Compound, Symmetry, System, Method, Remark, Result
Sr2SnS3, C2/c, -, optB86b-vdW, doubtful, hole mass (harmonic mean over directions) 0.560 m_e
rhombohedral Sb2Te3, -, sheared by +3.6% between the [11-20] and [0001] axes, HSEsol, -, calculated smallest direct gap 0.371 eV
Rh3Pt6Zn2Cd, C2/m, -, DFT-HSE06, -, formation energy -0.34 eV per atom
Y2RhGe, Amm2, lattice parameters set to Y2AuGe values, DFT-HSE06, without LO-TO splitting, highest zone-center phonon 185 cm⁻¹
NiAuTe, F-43m, lattice parameters set to NiCuTe values, DFT-r2SCAN, -, magnetic moment 0.00 μB per atom
PtSnS2Se, C2/m, -, rVV10, -, electron effective mass 0.31 electron masses
Cr2Mn3Al, P4/mmm, -, DFT-PBEsol, -, lowest optical phonon at the zone centre (negative if imaginary) 96.03 cm⁻¹
Ta5Fe, P4/mmm, -2.4% biaxial strain in the (100) plane, DFT-r2SCAN, -, volume 16.5 Å³ per atom
AgInSn2, P4/mmm, sheared by +4.5% between the [100] and [001] axes, DFT-PBEsol, without LO-TO splitting, highest zone-center phonon 116 cm⁻¹
Sr2SnO2S2, C2/m, -, SevenNet-l3i5 (machine-learned potential), -, formation energy -1.89 eV per atom
SnGeTe2, P4/mmm, -, DFT-PBEsol, -, volume 28.3 Å³ per atom
TlZnF3, Pm-3m, -, mBJ, -, calculated band gap 5.23 eV
Sn2PbGeSe2Te2, Pm, -, DFT-r2SCAN, -, hole mass (harmonic mean over directions) 0.377 m_e
Nb3Au2, I4/mmm, uniaxial strain ε = +1.5% along [100], PET-OMat-S (machine-learned potential), -, lowest optical phonon at the zone centre (negative if imaginary) 80.82 cm⁻¹
In2SeS, R3m, -, SCAN+rVV10, -, formation energy -0.55 eV per atom
CaScZn4, Pmmm, (001)-plane biaxial strain: -1%, PET-MAD-S 1.6 (machine-learned potential), without LO-TO splitting, highest zone-center phonon 234 cm⁻¹
ZrTeHCl, R3m, -, HSE06+D3, -, calculated smallest direct gap 2.550 eV
WCuNi2, I-4m2, -, PET-OMat-S (machine-learned potential), -, shear modulus (Hill average) 65.99 GPa; Young's modulus (Hill average) 180.0 GPa; elastic constant C11 274.1 GPa; elastic constant C12 208.3 GPa; elastic constant C13 187.0 GPa; elastic constant C33 268.9 GPa
RbK3O2, P-4m2, -, PET-OMAD-S (machine-learned potential), -, bulk modulus 31 GPa
kesterite Cu2ZnSnS4, -, -, BEEF-vdW, doubtful: the gap is so narrow that the bands may be crossed or inverted, calculated band gap 0.14 eV
Pd6Te3Se, R3, -, DFT-HSE06, -, calculated band gap 0.00 eV
Mg2Sc2Au4B, I4/mmm, -, MGGAC, -, density of states within about 0.2 eV of the Fermi level 0.531 states/eV per atom
Cd2HfSnO6, R3, -, MS2, doubtful: it includes the strain energy of another functional's geometry, energy of mixing from CdSnO3 and CdHfO3 in the R3c structure -3.781 meV/atom
ZrVSi, P4/nmm, lattice parameters set to NbVSi values, DFT-PBEsol, -, "resistivity times mean free path, ρλ (along c) 20.64 10⁻¹⁶ Ω m²"